Simulation summary

harmonic transition-state theory on r²SCAN+rVV10//rev-vdW-DF2 run on Cl atom transfer from adsorbed WO2Cl to the Si-terminated (112) surface of tetragonal WSi2, leaving WO2* (remark: the same calculation in rev-vdW-DF2 missed its lab check on barriers; the saddle has no imaginary mode on a rigid slab; the surface itself rearranges) finished: log10(k1/s⁻¹), forward step, T = 200 °C = 7.8, log10(k1/s⁻¹), forward step, T = 300 °C = 8.6, log10(k1/s⁻¹), forward step, T = 400 °C = 9.1
HSE06-D3//r²SCAN+rVV10 run on MoF6 adsorbed on bare rutile SnO2(110), coverage 0.78 per nm², reacted: split into MoF5 (on O and Sn) and F (on Sn), 1 Mo-F bond opened (remark: not checked against measurements; depends on the slab's thickness; other products may be lower) finished: reactive adsorption energy from the gas (negative if exothermic) = -2.47 eV
optB88-vdW//rev-vdW-DF2 run on CH3CHCH3(a) → CH3CCH3(a) + H(a) on the Si-terminated (111) face of NiSi2 (remark: the same calculation in rev-vdW-DF2 missed its lab check) finished: energy barrier for the surface reaction from the adsorbed initial state = 1.84 eV
HSE06 run on diamond cubic Si [#227], C–In complex (C(i)–In(Si)), charge 0, spin 1/2, about Cs symmetry, nucleus: Si with 4 Si at 2.33 to 2.36 Å, 3.16 Å from the atom with the most spin, mean of 2 alike (remark: sensitive to the k-mesh) finished: Voronoi spin population of the atom = 0.036 electrons, Ns↑ − Ns↓ in the atom's PAW sphere = 0.004 electrons, p-projected spin magnetization within the atom's PAW sphere = 0.013 electrons, d-orbital spin population in the atom's PAW sphere = 0.001 electrons
PBEsol run on TiSi2 [#70], randomly located hydrogen interstitial defects (H_i), defect-to-lattice-site ratio 2.9:100 finished: typical H–H nearest-neighbor distance = 4.79 angstrom, typical interatomic distance from hydrogen to the closest titanium atom = 1.82 angstrom, typical interatomic distance from hydrogen to the closest silicon atom = 1.79 angstrom, typical Ti–Ti nearest-neighbor distance = 3.18 angstrom, typical interatomic distance from titanium to the closest silicon atom = 2.53 angstrom, typical Si–Si nearest-neighbor distance = 2.51 angstrom
LAK on r²SCAN geometries run on amorphous InGaZnO4 of low density (4.75 g/cm³), Zn atom (bonded to 4 O; 3.79 Å from the defect) at an O vacancy holding one H (charge -1; as H on metal; the missing O was bonded to 2 In and 1 Ga; nearest metals Ga at 1.9 Å, In at 2.0 Å, In at 2.2 Å, Zn at 3.3 Å and Zn at 3.4 Å) (remark: such values missed their lab check; a learned potential made the glass; the structure isn't a minimum in HSE06; metals trap two of the electrons, and in HSE06 such forms are almost never as stable as charge +1) finished: ⁶⁷Zn quadrupolar coupling constant C_Q = -27.6 MHz
r²SCAN run on NiAl [Pm-3m], S migration by the interstitial mechanism, at the highest saddle for diffusion in three dimensions, S next to 2 Ni and 3 Al finished: vibrational quantum of S for the lower of two modes orthogonal to the reaction coordinate (rigid host) = 55 meV, upper local-mode energy ħω_⊥ of sulfur transverse to the path (frozen host) = 56 meV
RPBE//rev-vdW-DF2 run on surface-bound Co(PF3)4 on silicon-terminated CoSi2(111) (remark: the same calculation in rev-vdW-DF2 missed its lab check; the surface itself rearranges) finished: formation energy relative to Co(s), HF(g), PH3(g) and H2(g) = -4.32 eV
r²SCAN-D4/SMD//B3LYP-D4 run on aqueous Si(OSiH3)2(OH)-OH + HF + H3O⁺ reaction (Si–O cleavage, SiO2 cluster model), 3 additional explicit water molecules, 1 M preassociated etchant, associative pathway (remark: this method missed its lab check) finished: Gibbs free energy of the fifth transition state (Si–O bond cleavage) relative to the separated reactants at 25 °C = 35.3 kJ mol⁻¹, Gibbs free energy of the product complex relative to the separated reactants at 25 °C = 0.9 kJ mol⁻¹
ωB97M-V//ωB97X-D3(BJ) run on gaseous WOCl, name: chlorooxotungsten finished: ΔE_relax (cation, neutral geometry → cation geometry) = -0.58 eV
r²SCAN+rVV10 run on LaF3(0001), top La atom (originally bonded to 9 F) carrying 3 Me2amd (the surface has 3 F fewer; Me2amd = N,N'-dimethylacetamidinate), 1.33 nm² slab cell (remark: a state may be metastable; crowded by its periodic images) finished: La Bader charge = 2.34 e, Σq_Bader over the ligands = -1.99 e, outward shift of the La atom = 0.38 angstrom, minimum La-surface bond length = 2.45 angstrom, number of remaining La–surface bonds = 7
HSE06 run on wurtzite GaN with Gd on 4.17% of the cation sites, stress-free, one quasi-random Ga46Gd2N48 cell (remark: the same calculation in r2SCAN+rVV10 missed its lab check) finished: in-plane optical dielectric constant (perpendicular to c) = 5.20, out-of-plane optical dielectric constant (parallel to c) = 5.33
B2GP-PLYP-D3(BJ)//ωB97X-D3(BJ) run on gas-phase EI fragmentation pathway SiH3(CF3) + e⁻ → [SiH3]⁺ + CF3 + 2e⁻ (remark: not checked against measurements) finished: 0 K thermochemical limit for the reaction = 11.57 eV
CCSD(T)//ωB97X-D3(BJ) run on gas-phase ion-pair dissociation e⁻ + CCl2Br2 → CClBr2⁺ + Cl⁻ + e⁻ (remark: not checked against measurements) finished: 0 K thermochemical limit for the reaction = 7.27 eV
PBEsol ΔSCF on r²SCAN+rVV10 geometries run on amorphous SiO2 surface with OH at an areal density of 4.1 nm⁻², Si atom (in a molecule with no bond to the surface; bonded to 3 O and C) of intact adsorbed Si(nPr)(OMe)3, surface coverage 0.69 nm⁻² (remark: its lab check passed, but had no case like this; one small patch, and a learned potential made the glass; the surface is metastable, as it has a lower form) finished: Si 2p3/2 XPS peak position on a binding-energy scale zeroed at the adsorbate-free surface's vacuum level and calibrated with one measured line = 107.32 eV, ΔEB(Si 2p3/2) relative to the substrate line = -1.27 eV
r²SCAN+rVV10 run on a free-standing (-111) film of 5 cation layers cut from monoclinic (P21/c) Hf0.5Zr0.5O2, Hf and Zr in alternate planes, with 1 × (O replaced by 2 F) on each face per 44 Å² cell (remark: not checked against measurements) finished: average bond distance in metal layer 1 counting from the face with the higher vacuum energy = 2.124 angstrom, average bond distance in metal layer 2 counting from the face with the higher vacuum energy = 2.136 angstrom, average bond distance in metal layer 3 counting from the face with the higher vacuum energy = 2.134 angstrom, average bond distance in metal layer 4 counting from the face with the higher vacuum energy = 2.135 angstrom, average bond distance in metal layer 5 counting from the face with the higher vacuum energy = 2.130 angstrom
r²SCAN run on V_O with H and F added, near the amorphous Al2O3/amorphous InGaZnO4 interface, distance from interface 1 into the amorphous Al2O3: 1.2 Å (remark: one site in one model; includes a wider rearrangement of the stack; a lower structure may be missing; not checked against measurements) finished: binding energy (positive if bound) relative to a free H atom and a free F atom (charge +2 before and after) = 7.35 eV, binding energy (positive if bound) relative to a free H atom and a free F atom (Fermi level at the VBM of amorphous InGaZnO4) = 7.35 eV, binding energy (positive if bound) relative to a free H atom and a free F atom (Fermi level at mid-gap of amorphous InGaZnO4) = 7.35 eV, binding energy (positive if bound) relative to a free H atom and a free F atom (Fermi level at the CBM of amorphous InGaZnO4) = 7.35 eV
HSE06 run on α-Al2O3 [#167], H–H complex (H(i)–H(i)), energetically preferred configuration in each charge state (remark: not checked against measurements) finished: trace of the relaxation volume tensor for q = +2, EF at the VBM = 8.2 Å^3, relaxation volume (charge state +2, electron reservoir at the CBM) = 24.7 Å^3, linear strain dependence of the formation energy under in-plane biaxial tension on (001), defect charge +2, Fermi level pinned at the valence band edge = 33 meV/%, strain sensitivity of the defect formation energy under [100] uniaxial tensile stress, signed minimum over orientations (q = +2, Fermi level at VBM) = -6 meV/%, maximum strain derivative of the defect formation energy over orientations, uniaxial tension along [100], charge state +2, Fermi level at the VBM = 21 meV/%
B3LYP-D4/C-PCM run on the fourth transition state in the aqueous cleavage of the Ge-O bond of GeCl2(OH)-OGeH3 (a cluster model of GeO2) by OH⁻, 3 further explicit waters, etchant at 1 mol/L, associative path; at this point: Ge-O breaks finished: r(Ge–O_leaving) = 2.806 angstrom, modulus of the imaginary frequency ωi = 69 cm-1
HISS run on baddeleyite-type HfO2, interstitial Ta (Ta(i)), spin magnetic moments of 1 and 0 μB in charge states 0 and -1, respectively (remark: such barriers missed their lab check, and real ones can be far lower) finished: classical electron capture barrier at charge 0 from the configuration coordinate diagram = 0.01 eV, Marcus barrier for electron capture in charge state 0 = 0.01 eV
HSE06 on r²SCAN geometries run on amorphous Ga-Zn oxide (Ga:Zn = 1:5), Ga atom (bonded to 4 O; 3.57 Å from the defect) at interstitial H (charge -1; as a hydroxyl; nearest metals Zn at 2.5 Å, Zn at 2.6 Å, Zn at 2.7 Å, Zn at 3.0 Å and Zn at 3.0 Å) (remark: such values missed their lab check; a learned potential made the glass; it may ionize in a larger cell; metals trap two of the electrons, and in HSE06 such forms are almost never as stable as charge +1) finished: gallium-71 quadrupolar coupling C_Q = -12.8 MHz
LC-ωPBE-D3(BJ)/SMD//B3LYP-D4 with no outer waters run on aqueous conversion of [Zn(S2O3)(H2O)5] (octahedral, singlet, ligand bound by 1 S) to [Zn(S2O3)(H2O)3] (tetrahedral, singlet, ligand bound by 1 S), balanced by liquid water; ligand, in any protonation state: thiosulfate (remark: not checked against measurements) finished: ΔG° at 25 °C = -5.8 kJ mol⁻¹
scalar-relativistic Hartree-Fock run on an isolated pair of neutral Sc and Lu atoms, lowest electronic state found, relative to the separate atoms (remark: not checked against measurements) finished: interaction energy ΔE_int at 1.3 Å = 42.83 eV, interaction energy ΔE_int at 1.4 Å = 29.77 eV, interaction energy ΔE_int at 1.5 Å = 20.69 eV, interaction energy ΔE_int at 1.6 Å = 14.50 eV, interaction energy ΔE_int at 1.8 Å = 7.565 eV, interaction energy ΔE_int at 2 Å = 4.123 eV
rev-vdW-DF2 run on H scission step BHOC(CH3)(CHC(CH3)(O))* → BOC(CH3)(CHC(CH3)(O))* + H* on the (10-15) facet of Ru (remark: not checked against measurements) finished: ΔE_rxn (species adsorbed separately) = -0.43 eV